Simulation summary

r2SCAN+rVV10 run on T-phase (P42/nmc) HfO2 (112) film with 8 layers of metal ions and vacuum on both sides, hkl in the 3.6 × 3.6 × 5.2 Å cell setting, NH-for-O substitution at 1 per 36 Å² on each face (remark: not checked against measurements; it may have no barrier to the lower form; only metastable) finished: mean d(M–NH) for surface NH bonded to 2 cations = 2.15 angstrom, average net charge from Bader analysis of surface NH attached to 2 metal centers = -1.17 e, mean bond length of surface oxygen with 3 cation neighbours = 2.15 angstrom, average Bader charge of 3-fold coordinated surface O = -1.31 e